r²SCAN run on Fe8Co2Ge in P-1, No. 2 finished: volume = 11.7 Å³/atom
r²SCAN run on CaV4O9 in P4/n finished: net magnetization = 0.00 μ_B/atom